Computed values

We ran mBJ on MgCdZn2S4 in P3m1 (+1.5% biaxial strain in the (0001) plane) and found that its calculated smallest direct gap is 3.210 eV.
When tetragonal Tl2Co3CrSe4 in P-4m2, No. 115 is calculated with rev-vdW-DF2 (remark: doubtful), the net moment is 0.37 μB per atom.
When cristobalite-type BAsO4 is calculated with DFT-PBEsol, the energy of formation is -1.71 eV per atom.
We ran DFT-PBE on orthorhombic WTiO5 in Pmn21, No. 31 ((001) biaxial strain, ε = +1%) and found that its energy relative to the unstrained cell is 1.743 meV/atom and its mean in-plane stress, positive in tension is 2.001 GPa.
When rhombohedral GaInO3 in R32, No. 155 (-2.25% biaxial strain in (0001), no Poisson relaxation) is calculated with PBE+D3(BJ), the calculated band gap is 1.70 eV. When unstrained GaInO3 (β-Ga2O3 type, C2/m) is measured, the band gap is 3.3 eV (approximate).
We ran PET-OMat-S (machine-learned potential) on monoclinic TiHfO4 in Cm, No. 8 (-2% strain applied along the [010] axis) and found that its energy relative to the unstrained cell is 3.323 meV/atom and its uniaxial stress, positive in tension is -3.900 GPa.
We ran SCAN on trigonal ZrSi5C6 in P3m1, No. 156 (lattice fixed to that of TiSi5C6) and found that its calculated smallest direct gap is 0.911 eV.
We ran PBE+D3(BJ) on monoclinic ScSbSeTe2 in C2/m, No. 12 and found that its energy of formation is -0.76 eV per atom.